Simulation summary

Within r2SCAN+rVV10, the band of the O-H stretch of OH bonded to Si (mixed with the O-H stretch of weakly hydrogen-bonded OH bonded to Si; one mode per cell) at the reacting site after the step O-SiMe3* + AlMe3 → O-AlMe2* + SiMe4 (earlier: SiMe3(NMe2) binds at O-H and loses NMe2 as HNMe2) on Q³ α-cristobalite SiO2(101) surface (4.9 SiOH nm⁻²) (1.6 nm² supercell) (remark: not checked against measurements; the product may have lower forms) is found to have an infrared intensity (per cell, field normal to the surface) of 46 km/mol.